Calculated properties

At the r²SCAN+D3(BJ)-ATM level, the (110) surface plane of Pt₂Pd (#139) (d_slab = 7.8 Å) shows a surface formation energy of 2.20 J/m2. At the GGA-PBEsol level, the (110) surface plane of trivanadium tetrasulfide (V₃S₄) (#12) (d_slab = 6.1 Å) (remark: not the ground state) shows a near-Fermi-level density of states (DOS, window half-width ≈ 0.2 eV) of 0.623 states/eV per atom, a spin polarization near the Fermi level of 25.52 % and a maximum spin magnetic moment on a single atom of 1.105 Bohr magnetons. At the r2SCAN meta-GGA level, the (100) surface plane of ZrCuGeAs (#129) (d_slab = 7.4 Å) shows a surface formation energy of 1.55 J/m2. At the vdW-DF-C09 level, the (010) surface plane of BaYCuSe₃ (#11) (d_slab = 8.2 Å) (remark: doubtful: it includes the strain energy of another functional's geometry) shows a surface formation energy of 0.87 J/m2. At the r2SCAN meta-GGA level, Ca₂Au₃Al₄Si₂ (#65) shows a unit-cell edge length a of 4.123 Å, a lattice constant b of 24.45 Å, a lattice parameter c of 4.263 Å, a crystallographic density Dx of 6.454 g/cm³, a nearest-neighbor distance averaged over all atoms of 2.635 Å and a minimum distance between any two atoms of 2.408 Å. According to GGA-PBEsol, CsHg₂InSe₄ (#23) has a bulk modulus B of 15 GPa. According to MS-B86bl, CdZn₅SSe₅ (#156) has a calculated maximum gap around the Fermi energy of 1.584 eV and a calculated HOMO-LUMO gap of 1.584 eV. According to HSE06 hybrid DFT, Cd4Sn5GeO16 (P-1) has a unit-cell edge length a of 6.292 Å, a lattice constant b of 6.367 Å and a lattice parameter c of 9.367 Å. According to HSE06 hybrid DFT, a neutral indium vacancy (V_{In}) (site 2 of 4) in In₂AlN₃ (#156) (supercell size: 36 atoms) has a calculated maximum gap around the Fermi energy of 0.565 eV, a calculated HOMO-LUMO gap of 0.565 eV, a total spin magnetic moment of the cell of 3 Bohr magnetons and a maximum spin magnetic moment on a single atom of 0.620 Bohr magnetons. At the PET-MAD-S 1.6 (machine-learned potential) level, SrCaSn6 (R-3m) shows a wavenumber of the lowest-lying optical phonon at the Brillouin zone centre (negative if imaginary) of 38.10 1/cm. According to r2SCAN meta-GGA, substitutional cobalt on the nickel site (Co_{Ni}) in MgNi₂P₂ (#139) (1 out of 10) has a unit-cell edge length a of 3.814 Å, a lattice parameter c of 8.976 Å, a doped-site bond distance d_avg, averaged over the 4 nearest neighbours of 2.199 Å and a relative change in mean atomic volume of -0.346 %. At the r2SCAN meta-GGA level, substitutional gallium on the tin site (Ga_{Sn}) in La₆SnBi (#123) (1 out of 4) shows a near-Fermi-level density of states (DOS, window half-width ≈ 0.4 eV) of 1.184 states/eV per atom. At the HSE06 hybrid DFT level, substitutional arsenic on the oxygen site (As_{O}) (4-fold site) in Ba₂LaTaO₆ (#12) (1 out of 24) shows a calculated HOMO-LUMO gap of 1.835 eV, a total spin magnetic moment of the cell of 1 Bohr magnetons and a maximum spin magnetic moment on a single atom of 0.328 Bohr magnetons. At the GGA-PBEsol level, a (101̄1) slab of Mg₂LaAs₂ (thickness ≈ 10 Å, indices referred to the ordered cell, Bi substituted for the outermost As) shows a nearest-neighbor distance averaged over all atoms of 2.781 Å, a thickness d from the bottommost to the topmost atom of 10.40 Å and a first-neighbor distance from a substitutional site to the film's host atoms of 2.883 Å. At the r2SCAN meta-GGA level, PbGe₃ (#122) shows a cell volume per atom of 26.9 Å³ per atom. At the HISS level, Cd substituting for Sn in Ti5Sn3 (P63/mcm) (1 in 12) shows a near-Fermi-level density of states (DOS, window half-width ≈ 0.4 eV) of 0.443 states/eV per atom. At the HSE06 hybrid DFT level, substitutional calcium on the titanium site (Ca_{Ti}) in LiNbO3-type magnesium metatitanate (#161) (1 out of 8) shows a unit-cell edge length a of 5.107 Å, a lattice parameter c of 13.99 Å, a doped-site bond distance d_avg, averaged over the 3 nearest neighbours of 2.230 Å and a relative change in mean atomic volume of 3.898 %. At the BEEF-vdW level, Pb substituting for Ga in BaSr2GaO4F (I4/mcm) (1 in 4) shows a total spin magnetic moment of the cell of 1.002 Bohr magnetons and a maximum spin magnetic moment on a single atom of 0.160 Bohr magnetons. At the r²SCAN+rVV10 level, substitutional cobalt on the copper site (Co_{Cu}) in Cu₂Al₂SSe₃ (#5) (12.5% Co doping) shows a total spin magnetic moment of the cell of 2 Bohr magnetons and a maximum spin magnetic moment on a single atom of 1.827 Bohr magnetons. At the r2SCAN meta-GGA level, ZrTiN2 (P-3m1) shows a unit-cell edge length a of 3.068 Å and a lattice parameter c of 10.63 Å. According to GGA-PBEsol, V₄AlB₅ (#38) has an E_f of -0.63 eV atom⁻¹. According to LAK, Cd₄TeS₂Se (#8) (remark: doubtful: it includes the strain energy of another functional's geometry) has a mixing energy relative to Cd₄S₃Se and Cd₄Te₃Se in the Cm structure of 25.34 meV/atom. At the HSE06 hybrid DFT level, the (11-20) surface of CsCaSbBr6 (P312) (7.3 Å film) shows a nearest-neighbor distance averaged over all atoms of 2.774 Å, a film thickness t from the outermost nuclear positions of 6.579 Å and a minimum distance between any two atoms of 2.578 Å. According to HSE06 hybrid DFT, the (001) surface plane of Ta₂V₂C₃ (#12) (d_slab = 5.0 Å) has a near-Fermi-level density of states (DOS, window half-width ≈ 0.2 eV) of 0.249 states/eV per atom.